C-substituted BAs (F-43m, B-site dopant fraction 3.12%, dopant concentration 1.1×10²¹ cm⁻³), periodic array of neutral dopants, at the undoped r2SCAN lattice, no spin-orbit coupling by r2SCAN meta-GGA (remark: not checked against measurements) => shift of the valence band edge on doping (aligned at the host's cores) -0.069 eV, spectral weight kept by the valence band edge 99 %, share of the valence band edge on C 1.5 %, shift of the conduction band edge on doping (aligned at the host's cores) -0.120 eV, spectral weight kept by the conduction band edge 91 %, share of the conduction band edge on C 6.0 %
bare Al(111) facet, reaction Et* + H* → C2H6 (ligand's removal by adsorbed hydrogen; following C2H6 → Et* + H*), 1.10 nm² cell by rev-vdW-DF2//r²SCAN+rVV10 (remark: not checked against measurements) => reaction energy (to the separated products) -0.63 eV, reaction energy (to the adsorbed products, before desorption) -0.82 eV, desorption energy of the gaseous product 0.19 eV